Computed values

compound & space group & functional & result \\
\hline
tantalum gallium antimonide (Ta5Ga2Sb) & Fmmm, No. 69 & DFT-r2SCAN & antimony 5s occupation number per atom 1.4; DOS-weighted average of E − E_F over occupied Sb 5s states -11.12 eV; antimony 5p occupation number per atom 3.4; DOS-weighted average of E − E_F over occupied Sb 5p states -4.71 eV \\
Na2LiP3O9·4H2O & P-1 & DFT-r2SCAN & conduction-band effective mass 0.56 m_e \\
intermetallic Ti2NbMo2 & R-3m, No. 166 & DFT-r2SCAN & Im ε_inter at ħω = 0.5 eV 130; Im ε_inter at ħω = 0.75 eV 81; Im ε_inter at ħω = 1 eV 48; Im ε_inter at ħω = 1.25 eV 35; Im ε_inter at ħω = 1.5 eV 35; Im ε_inter at ħω = 2 eV 24 \\
barium palladium tantalum oxide (Ba2PdTaO6) & Fm-3m, No. 225 & DFT-r2SCAN & L* value 46; a* coordinate in CIELAB color space -6; b* -4; CIELAB chroma 7 \\
cesium silver scandium fluoride (Cs2AgScF6) & Fm-3m, No. 225 & DFT-HSE06 & calculated band-gap energy 5.72 eV \\
intermetallic Cu4Ag3 & I4/mmm, No. 139 & DFT-r2SCAN & density of electronic states at ε_F 0.29 per eV per atom \\
Cs3Rb3ZnF8 & R-3m & DFT-r2SCAN & fluorine 2p occupation number per atom 5.8; F 2p-band center vs. VBM (occupied states) -1.28 eV \\
Rh6Zn5B & Immm & DFT-r2SCAN & formation energy from the elements -0.37 eV/atom \\